Computed values

With DFT-PBEsol, we obtain for a neutral vacant O site (Va_O) (site 1 of 2) in Ba2MnReO6 [I4/mmm] (calculated in a cell of 30 atoms) (remark: doubtful) a D(E) averaged from about 0.4 eV below to about 0.4 eV above EF of 0.386 states/eV per atom, a spin polarization around the Fermi energy of -25.50 %, a total magnetic moment per cell of 8.004 Bohr magnetons and a maximum local spin moment of 3.699 Bohr magnetons.

With DFT-r2SCAN, we obtain for HfPdSb(010) [Pnma] (d_slab = 8.7 Å) a mean nearest-neighbor separation of 2.691 Å, a slab thickness between the outermost nuclei of 7.285 Å and a minimum interatomic distance of 2.606 Å.

With DFT-HSE06, we obtain for a neutral Se-on-Te antisite (Se_Te) (site 2 of 3) in W2SeTe3 [P-6m2] (calculated in a cell of 48 atoms) a calculated largest spacing between adjacent energy levels near the Fermi level of 0.460 eV and a calculated highest occupied to lowest unoccupied eigenvalue gap of 0.460 eV.

Calculations on a neutral Ir-on-Zn antisite (Ir_Zn) in Mg2Ir5ZnB2 [P4/mbm] (calculated in a cell of 40 atoms) with r²SCAN+SOC yield a D(E) averaged from about 0.4 eV below to about 0.4 eV above EF of 0.399 states/eV per atom.

With DFT-r2SCAN, we obtain for a substitutional Nb impurity at the vanadium site (Nb_V) in Zr2V3Cr [R-3m] (1/12 substitution) a D(E) averaged from about 0.4 eV below to about 0.4 eV above EF of 1.330 states/eV per atom.

With DFT-PBEsol, we obtain for CuPAsN [C2] a D(E) averaged from about 0.4 eV below to about 0.4 eV above EF of 0.065 states/eV per atom and an energy of mixing ΔE_mix (reference states: CuPN2 and CuPAs2, both in space group I-42d) of 204.2 meV per atom.

Calculations on a sheet of PdN2O6 [P21/c] (2 layers) with rVV10 yield a harmonic average of the effective mass of holes over crystal directions of 3.293 mₑ.

Calculations on MnSnSb2O8 [Cmmm] with PBEsol+DMFT (remark: not the ground state) yield a largest screened d-shell local moment in the paramagnetic phase of 4.804 Bohr magnetons and a max. d-shell μ_inst of 4.824 Bohr magnetons.